Simulation summary

| compound | space group | case | functional | result | expt. |
|---|---|---|---|---|---|
| ZnAl₂Se₄ (zinc aluminum selenide) | No. 6 | - | r²SCAN | calculated density 4.25 g cm⁻³; formation energy ΔEcp relative to the most competing phases 53 meV atom⁻¹; cohesion energy 3.62 eV atom⁻¹ | ZnAl2Se4 (I-4): density = 4.37 g/cm³ (direct experimental density, not x-ray) |
| NaIrS₂ | No. 164 | - | r²SCAN | calculated density 6.46 g cm⁻³; formation energy ΔEcp relative to the most competing phases -68 meV atom⁻¹; cohesion energy 4.39 eV atom⁻¹ | - |
| RhPSe | No. 29 | without spin polarization | r²SCAN | calculated density 7.13 g cm⁻³; cohesion energy 4.54 eV atom⁻¹ | RhPSe (pyrite-type derivative): density = 7.26 g/cm³ (298 K, ordered, X-ray density) |
| CoCdH₃ | No. 221 | - | r²SCAN | calculated density 7.32 g cm⁻³; formation energy ΔEcp relative to the most competing phases 171 meV atom⁻¹; cohesion energy 2.39 eV atom⁻¹ | - |
| AuSnF6 | P-1 | - | r²SCAN | calculated density 5.97 g cm⁻³; formation energy ΔEcp relative to the most competing phases 18 meV atom⁻¹; cohesion energy 3.51 eV atom⁻¹ | - |
| TbSbTe | P4/nmm | - | PBE | calculated density 7.93 g cm⁻³; formation energy ΔEcp relative to the most competing phases -66 meV atom⁻¹; density of states at the Fermi energy 0.25 per eV per atom | - |
| LiNiCo₃S₄ | No. 111 | - | r²SCAN | calculated density 4.03 g cm⁻³; cohesion energy 4.13 eV atom⁻¹; density of states at the Fermi energy 0.07 per eV per atom | - |
| CdSi₂As₂ | No. 1 | - | r²SCAN | calculated density 4.57 g cm⁻³; formation energy ΔEcp relative to the most competing phases 60 meV atom⁻¹; cohesion energy 3.33 eV atom⁻¹ | - |
| Ba₂MnNbO₆ | No. 15 | - | r²SCAN+U | calculated density 6.40 g cm⁻³; formation energy ΔEcp relative to the most competing phases 2 meV atom⁻¹ | - |
| double perovskite Ba₂NiMoO₆ | No. 225 | - | r²SCAN+rVV10 | calculated density 6.77 g cm⁻³; formation energy ΔEcp relative to the most competing phases -49 meV atom⁻¹; cohesion energy 5.83 eV atom⁻¹ | - |
| Ni₄ZnIn | No. 38 | - | r²SCAN | calculated density 9.31 g cm⁻³; formation energy ΔEcp relative to the most competing phases 80 meV atom⁻¹; cohesion energy 3.83 eV atom⁻¹; density of states at the Fermi energy 0.67 per eV per atom | - |
| Lu₂NbO₅(OH) | No. 1 | - | r²SCAN | calculated density 7.43 g cm⁻³; formation energy ΔEcp relative to the most competing phases 45 meV atom⁻¹; cohesion energy 6.59 eV atom⁻¹ | - |
| LuTaRu₂Ge₂ | No. 189 | - | PBE | calculated density 11.71 g cm⁻³; formation energy ΔEcp relative to the most competing phases -37 meV atom⁻¹; cohesion energy 6.11 eV atom⁻¹; density of states at the Fermi energy 0.32 per eV per atom | - |
| Cu₃HgF₈ | No. 12 | - | r²SCAN | calculated density 5.95 g cm⁻³; formation energy ΔEcp relative to the most competing phases 49 meV atom⁻¹; cohesion energy 3.33 eV atom⁻¹ | - |
| LiSmSe₂ | No. 164 | - | r²SCAN+rVV10 | calculated density 5.40 g cm⁻³; formation energy ΔEcp relative to the most competing phases 48 meV atom⁻¹ | - |
| Cs₅GdS₄ | No. 15 | - | PBE | calculated density 3.41 g cm⁻³; formation energy ΔEcp relative to the most competing phases 12 meV atom⁻¹; cohesion energy 3.29 eV atom⁻¹ | - |
| Tl₅Te₃ | No. 140 | - | r²SCAN | calculated density 8.87 g cm⁻³; formation energy ΔEcp relative to the most competing phases -12 meV atom⁻¹; cohesion energy 2.50 eV atom⁻¹; density of states at the Fermi energy 0.324 per eV per atom | density = 9.29 g/cm³ (Cr5B3 type, X-ray density, X-ray diffraction) |
| NdRh6TlB2 | Fm-3m | - | PBEsol | calculated density 11.38 g cm⁻³; density of states at the Fermi energy 0.84 per eV per atom | - |
| SnBr₂ (tin(II) bromide) | No. 225 | - | vdW-DF-cx | calculated density 4.94 g cm⁻³; formation energy ΔEcp relative to the most competing phases 78 meV atom⁻¹ | SnBr2 (Pnma): density = 4.923 g/cm³ |
| ordered CuFeSe₀.₅S₁.₅ | No. 5 | - | r²SCAN+rVV10 | calculated density 4.65 g cm⁻³; formation energy ΔEcp relative to the most competing phases 8 meV atom⁻¹; cohesion energy 4.24 eV atom⁻¹ | - |
| Y₂CoZn | No. 225 | - | PBE | calculated density 6.02 g cm⁻³; formation energy ΔEcp relative to the most competing phases 56 meV atom⁻¹; cohesion energy 3.85 eV atom⁻¹; density of states at the Fermi energy 0.59 per eV per atom | - |
| NaRu₄P₄ | No. 65 | - | r²SCAN+rVV10 | calculated density 6.26 g cm⁻³; cohesion energy 5.27 eV atom⁻¹; density of states at the Fermi energy 0.465 per eV per atom | - |
| RbTl4Br5 | Immm | - | rev-vdW-DF2 | calculated density 5.78 g cm⁻³; formation energy ΔEcp relative to the most competing phases 3 meV atom⁻¹ | - |
| K₂Nb₅O₉ | No. 123 | - | r²SCAN | calculated density 5.52 g cm⁻³; formation energy ΔEcp relative to the most competing phases 12 meV atom⁻¹; cohesion energy 6.28 eV atom⁻¹; density of states at the Fermi energy 0.23 per eV per atom | - |